First-principles data

| Crystal | Space group | System | Theory | Remark | Result |
|---|---|---|---|---|---|
| gas-phase dissociative electron attachment e⁻ + SiF2(NEtMe) → SiF(NEtMe)⁻ + F | - | - | B2GP-PLYP-D3(BJ)//ωB97X-D3(BJ) | not checked against measurements | thermodynamic threshold energy at 0 K 4.81 eV |
| gallium antimonide | - | Zr atom occupying a Ga lattice site (ZrGa), growth conditions chosen to minimise the dopant's formation energy, chemical potentials of -1.74 eV (Zr) and -0.29 eV (Ga) referenced to the elements | r²SCAN+rVV10 with HSE06 band edges | an unsure finite-size correction; not checked against measurements | defect formation energy of the +1 charge state for EF at the valence band edge 2.35 eV; defect formation energy of the 0 charge state for EF at the valence band edge 2.74 eV; defect formation energy of the -1 charge state for EF at the valence band edge 3.45 eV; defect formation enthalpy with the Fermi energy at midgap 2.74 eV |
| InMe3 adsorbed on fluorinated bixbyite In2O3(111), with 10.1 F per nm² | - | coverage 0.56 per nm², reacted: split into InC2H6 (on F and O) and CH3 (on O), 1 In-C bond opened | RPBE-D3//r²SCAN+rVV10 | not checked against measurements; electrons probably enter the slab's conduction band, so it's sensitive to the cell and method; one of several forms of this termination; other products may be lower | reactive chemisorption energy, gas-phase reference (negative = exothermic) -2.24 eV |
| amorphous phase of In-Ga-Zn-O with 2:2:1 cation stoichiometry | - | O atom (bonded to 3 In and 1 Ga at 1.87 to 2.25 Å), sample 1, generated by quenching, no defect introduced | HSE06 on r²SCAN geometries | such values missed their lab check; a learned potential made the glass | C_Q(¹⁷O) -2.65 MHz |
| free pair of neutral boron and thallium atoms | - | spin-polarized (unrestricted), lowest state found | scalar-relativistic r²SCAN | - | ⟨S^2⟩ at 0.5 Å separation 0.00; ⟨S^2⟩ at 0.6 Å separation 2.01; ⟨S^2⟩ at 0.7 Å separation 2.01; ⟨S^2⟩ at 0.8 Å separation 2.01; ⟨S^2⟩ at 0.9 Å separation 2.01; ⟨S^2⟩ at 1 Å separation 2.01 |
| ferroelectric orthorhombic hafnium oxide | - | H at an interstitial site (Hᵢ), charge 0, spin 1/2, about C1 symmetry, nucleus: Hf with 7 O at 2.04 to 2.32 Å and 1 H at 2.30 Å, 2.3 Å from the atom with the most spin | HSE06 | hardly checked against measurements for such a metal; this charge is never the stable one; the electron may be partly the host's own; the orbital term is left out, and may be large; the isotropic part lacks core polarization | A_iso(¹⁷⁷Hf) -9.25 MHz; axial hyperfine constant b of hafnium-177 with A∥ = a + 2b 2.47 MHz |
| tetragonal magnesium | No. 139 | single-crystalline, (001) top surface, in-plane current with I ⟂ [100], specularity parameter p = 0 at all surfaces | r²SCAN + a Boltzmann size-effect model | not checked against measurements; in this method it relaxed into a higher symmetry; the lattice has imaginary phonons at 295 K in one or more functionals | 295 K resistivity of a square nanowire, 5 nm × 5 nm cross-section 18.9 μΩ-cm; 295 K resistivity of a square nanowire, 10 nm × 10 nm cross-section 11.1 μΩ-cm; 295 K resistivity of a square nanowire, 20 nm × 20 nm cross-section 7.16 μΩ-cm |
| PtCd | P4/mmm | (101) top surface, current in that plane and perpendicular to [010], single crystal with fully diffuse surfaces | r²SCAN + a Boltzmann size-effect model | not checked against measurements; its bulk resistivity comes from a calculation that missed its lab check | ρ_film (5 nm, 295 K) 11.8 μΩ-cm; ρ_film (10 nm, 295 K) 7.78 μΩ-cm; ρ_film (20 nm, 295 K) 5.58 μΩ-cm |
| beta-Ga2O3 | C2/m | interstitial Mg | DD-RSH-CAM | a further charge may be stable; a lower state may be missing; this method missed its lab check | highest stable charge state 2 e; q_min (lowest stable charge state) 0.00 e |
| interstitial H in amorphous Ga-Zn oxide (Ga:Zn = 1:5) | - | - | HISS | a learned potential made the glass; not checked against measurements; some of its traps are shallow in r2SCAN, and may ionise in a larger cell | standard deviation of the ε(+1/-1) transition level across defect sites 0.22 eV; site-to-site variation (standard deviation) of the +1/-1 level, after any energetically favorable hop at each charge 0.23 eV |
| amorphous SiO₂ with 4.1×10¹⁴ OH/cm² | - | reaction O-H* + HfCpCl3 → O-HfCl3* + CpH (HfCpCl3 = trichloro(cyclopentadienyl)hafnium) at a full inhibitor layer of (dimethylamino)trimethylsilane (bound by SiMe3(NMe2) + H* → SiC3H9* + C2H7N; 2.8 per nm²), less one molecule per cell,, 1.45 nm² periodic slab, gas held at 10 Pa | transition-state theory on r²SCAN+rVV10 | not checked against measurements; one patch of a glass that a learned potential made; the slab has a lower form; with estimated vibrations | log10 of the prefactor of the reaction from the adsorbed state in s⁻¹ at 250 °C 11.4; lg(k/s⁻¹) for the reaction starting from the adsorbed state, 250 °C -1.9 |
| free pair of neutral niobium and lanthanum atoms | - | lowest-lying state found, measured from the free-atom dissociation limit | scalar-relativistic r²SCAN | not checked against measurements | V(r = 0.35 Å) 8704.7 eV; V(r = 0.4 Å) 5984.9 eV; V(r = 0.45 Å) 4302.7 eV; V(r = 0.5 Å) 3185.1 eV; V(r = 0.6 Å) 1812.1 eV; V(r = 0.7 Å) 1045.4 eV |
| cubic carbon | No. 227 | tensile axis ∥ [111], all other σij = 0 | RPBE | - | true stress σ at a tensile strain of 13.8% 78.6 GPa; true stress σ at a tensile strain of 15% 61.2 GPa |
| the gas-phase dissociative electron attachment e⁻ + TiCpF → TiF⁻ + Cp | - | - | CCSD(T)//ωB97X-D3(BJ) | not checked against measurements | thermodynamic threshold energy at 0 K 3.61 eV |
| H2 adsorbed on bare Rh(111) | - | coverage 1.01 per nm², intact | r²SCAN+rVV10 | partly dissociated, with a bond stretched by over 18%; at best metastable, as a reacted form is lower in r2SCAN+rVV10 | E_def,surf 0.11 eV; deformation energy of the adsorbate 0.71 eV; interaction term of the adsorption energy, with adsorbate and surface in their deformed geometries -1.46 eV; non-local dispersion part of the adsorption energy -0.08 eV; ZPE change on adsorption 0.06 eV; highest-frequency harmonic mode of the adsorbate 2140 cm-1 |
| reaction MoO(Cp)* → MoO* + (Cp)* on Mo(110) | - | - | harmonic transition-state theory on optB88-vdW//rev-vdW-DF2 | the same calculation in rev-vdW-DF2 missed its lab check on barriers | log10 k_fwd (s⁻¹) at 200 °C 4.0; log10 k_fwd (s⁻¹) at 300 °C 5.6; log10 k_fwd (s⁻¹) at 400 °C 6.7; common logarithm of the rate constant of the back reaction in s⁻¹ per site, at 300 °C and unit coverages 8.6 |
| Al-doped wurtzite Ga₀.₇₅Sc₀.₂₅N with Al on 16.7% of cation sites | - | cell relaxed to zero stress, single Ga₂₈Sc₁₂Al₈N₄₈ SQS, all units switched together via the layered hexagonal phase | LDA | the same calculation in r2SCAN+rVV10 missed its lab check; real films switch at far lower fields | intrinsic coercive field for forward switching, from the steepest slope of the energy path 22.6 MV/cm; intrinsic switching field from the maximum slope of the energy path, backward 22.5 MV/cm |
| the gas-phase ion-pair formation e⁻ + Hacac → CH3C(OH)CHCO⁺ + CH3⁻ + e⁻ | - | parent molecule: acetylacetone (enol) | r²SCAN-D4//ωB97X-D3(BJ) | not checked against measurements | thermodynamic threshold energy at 0 K 9.98 eV |
| corundum (alumina) | - | Mn at an interstitial site (Mnᵢ) | HSE06 | - | r_min(Mn–O), charge state q = +4 1.85 angstrom; r_min(Mn–O), charge state q = +3 1.90 angstrom; r_min(Mn–O), charge state q = +2 2.02 angstrom; r_min(Mn–O), charge state q = +1 2.02 angstrom; r_min(Mn–O), charge state q = -2 2.10 angstrom |
| H_i in a-InGaZnO₄ (quench rate 3 K/ps) | - | q = 0, d(H–Zn) = 1.70 Å, 1.83 Å, d_min(H···O) = 2.48 Å | r2SCAN | a learned potential made the glass | Bader atomic charge of H -0.21 e |
| Cu2O(100) with 5.6 bridging OH per nm² (a model of copper's native oxide) | - | bis(cyclopentadienyl)cobalt adsorbed, 1.43 nm² cell, gas at 10 Pa | transition-state theory on HSE06-D3(BJ)//r²SCAN+rVV10 | not checked against measurements | log10(equilibrium coverage) of the molecularly adsorbed species at 250 °C, as a fraction of sites and with reactions neglected -5.6 |
| gaseous Ti(NEtMe)⁺ | - | triplet, rearranged, cation of: (ethylmethylamido)titanium | ωB97X-D3(BJ) | - | zero-point vibrational energy 3.025 eV |
| ZrO₂ (polar orthorhombic Pca2₁) doped with Y on 6.25% of the cation sublattice and charge-balanced by vacancies on 1.56% of O sites | - | (001)-oriented film at 0% epitaxial strain, biaxial, one Zr₃₀Y₂O₆₃ special quasirandom structure, uniform switching in which polar layers become spacers and vice versa | r²SCAN+rVV10 | - | transition-state volume per cation 34.28 Å3; calculated band gap Eg (at the transition state) 4.03 eV |
| tetragonal copper dialuminide | No. 140 | I bound to the Al vacancy | r2SCAN | not checked against measurements; the small cell strains the interstitial, raising its energy | log10 of the vacancy-to-host-atom ratio at which half of the iodine is trapped at 100 °C -42.8; log10 of the vacancy-to-host-atom ratio at which half of the iodine is trapped at 400 °C -23.6; log10 of the vacancy-to-host-atom ratio at which half of the iodine is trapped at 800 °C -14.7 |
| Si₂H₆* → SiH₃SiH₂* + H* on Si-terminated C54-TiSi₂(111) with 10.3 Cl/nm² preadsorbed | - | periodic surface cell of 1.36 square nanometres | harmonic transition-state theory on r²SCAN+rVV10//rev-vdW-DF2 | the same calculation in rev-vdW-DF2 missed its lab check on clean surfaces' barriers; the surface itself rearranges; the layer rearranges into a lower form than its reference; an adsorbed state may be short-lived; it may split as it lands; the layer has a lower arrangement that the search missed; the barrier may be too high, as the path starts above the reactants' lowest state; counts from the reactant's rearranged layer; the top may be too high, as its layer is in a higher form than the reactant's; may include a further rebuilding of the surface | log10 k_fwd (s⁻¹) at 200 °C -5.4; log10 k_fwd (s⁻¹) at 300 °C -2.5; log10 k_fwd (s⁻¹) at 400 °C -0.4 |
| gaseous GeH2(PH3) | - | name: dihydrido(phosphine)germanium | r²SCAN-D4//ωB97X-D3(BJ) | not checked against measurements | vertical ionization energy 8.23 eV; adiabatic ionization potential 7.57 eV; AEA to a weakly bound anionic complex of fragments 0.45 eV; vertical detachment energy of the anion (weakly bound fragments) 1.41 eV |
| H-adatom-decorated vanadium-on-Mo defect in unsupported monolayer MoTe₂ (2H phase) | - | - | HSE06 | the same atoms are lower as another defect; a hybrid suits the metal reservoir poorly; not checked against measurements | formation energy when neutral (from bcc V, H2 gas and bcc Mo) 0.60 eV |
| P42/nmc Hf₀.₅Zr₀.₅O₂ containing 6.25 cation% Ga, 6.25 cation% Sc and compensating vacancies on 3.12% of O sites | - | unstressed, disorder represented by a single Hf₁₄Zr₁₄Ga₂Sc₂O₆₂ quasirandom cell | HSE06 on r²SCAN+rVV10 geometries | not checked against measurements; a more distorted form of the stress-free polar phase is lower | highest occupied energy level vs. that of the polar Pca2_1 polymorph, aligned on the anions -0.06 eV; CBO with respect to the polar Pca21 phase, aligned at the anions 0.28 eV |
| free-standing brookite TiO₂(010) slab with 5 cation layers | - | indices in the a, b, c = 9.2, 5.4, 5.1 Å setting, adsorbate-free | r²SCAN+rVV10 | not checked against measurements | mean interplanar spacing of cation planes 1 and 2 over both film surfaces, indexed from each surface inwards 2.693 angstrom; mean interplanar spacing of cation planes 2 and 3 over both film surfaces, indexed from each surface inwards 2.722 angstrom |
| the midpoint of the slip by 1/6[11-2] on (111) in a random fcc Ag0.917In0.083 alloy | - | without segregation | PBEsol on r²SCAN geometries | not checked against measurements | generalized stacking fault energy 102 mJ/m² |
| gallium arsenide | - | gallium–arsenic divacancy (VGa–VAs), minimum-energy configuration at every charge state | DD-r²SCAN | - | relaxation volume in charge state +1 with the Fermi level at the valence band maximum 3.7 Å3; relaxation volume for q = +1, EF at the CBM 22.0 Å3; lower bound over defect orientations of the formation energy change per unit tensile biaxial strain in the (001) plane, charge +1, Fermi level at VBM -54 meV/%; biaxial strain coefficient of the defect formation energy ((001) plane, tensile positive), highest value over all orientations, charge state +1, Fermi energy at the valence-band edge -3 meV/%; strain derivative of the defect formation energy for uniaxial stress along [110] (tensile strain positive), charge state +1, EF at the VBM, minimum over defect orientations -48 meV/%; maximum strain derivative of the defect formation energy over orientations, uniaxial tension along [110], charge state +1, Fermi level at the VBM 7 meV/% |
| amorphous Si₃N₄ with surface densities of 4.3 NH₂ and 4.3 NH per nm² | - | HfCl4 adsorbed on a full inhibitor layer of hexafluoroacetylacetone (enol) (bound by Hhfac + NH2* → C5HO2F6* + NH3; 1.7 per nm²), 1.16 nm² periodic slab model | transition-state theory on optB88-vdW//r²SCAN+rVV10 | not checked against measurements; one patch of a glass that a learned potential made; the slab has a lower form; with estimated vibrations | Arrhenius activation energy Ea,des for desorption of the intact molecule, T = 250 °C 0.84 eV; log10 of the first-order rate constant for molecular desorption in s⁻¹ at 150 °C 8.8; log10 of the first-order rate constant for molecular desorption in s⁻¹ at 250 °C 10.7; log10 of the first-order rate constant for molecular desorption in s⁻¹ at 350 °C 12.0 |